Computed values

[DFT-PBE] tetragonal Ga2CoO4 [No. 141], Al_Co, substituted fraction x = 1/4: energy of substitution = -3.59 eV
[rSCAN] trigonal AlIn5N6 [No. 156], Si_In (site 1 of 5), substituted fraction x = 1/15 (remark: doubtful: it includes the strain energy of another functional's geometry): energy of substitution = -2.20 eV